Computed values

formula & space group & functional & mean distance from the P site to its 6 nearest neighbours [Å] \\
\hline
BaPO3 & C2/m & r²SCAN & 2.046 \\